formula & space group & functional & remark & mixing energy relative to Y2ScInN4 and Ga2ScInN4 in the Pmmm structure [meV/atom] \\
\hline
GaInN4ScY & Pmm2, no. 25 & PW91 & doubtful: it includes the strain energy of another functional's geometry & -16.80 \\